Calculated properties

With HSE06, we obtain for Be on Ga's site next to Ge on Ga's site in beta-Ga2O3 (C2/m) an ε(1+/0) − Ev of 0.84 eV and an Ec − ε(1+/0) of 3.34 eV.
Calculations on Si on Ga's site in FeGa3 (P42/mnm) (site 8j at 0.34 0.34 0.26) with r2SCAN with HSE06 band edges yield an ε(1+/0) − Ev of 0.87 eV and an Ec − ε(1+/0) of 0.10 eV.
With r2SCAN+rVV10 with HSE06 band edges, we obtain for antisite arsenic on the selenium sublattice (As_Se) in HgGa4As4Se (R3m) an ε(0/1−) − Ev of 0.21 eV and an Ec − ε(0/1−) of 0.77 eV.
Calculations on Te on O's site in Ba2OTe (P4/nmm) with HSE06 yield an ε(2+/0) − Ev of 1.19 eV and an Ec − ε(2+/0) of 1.41 eV.